DFT results

We ran B3LYP-D4/C-PCM with 12 explicit outer waters on aqueous [Al(C6H4O2)2(H2O)2]⁻ (octahedral, singlet, ligand bound by 4 phenolic O; ligand, in any protonation state: catecholate) and found that its mean bond length from Al to the ligand's phenolic O is 1.882 Å, its average Al–OH₂ bond length is 1.988 Å, its number of hydrogen bonds accepted from the solute by outer-shell water molecules is 4 and its number of solute–outer water hydrogen bonds with the solute as acceptor is 6.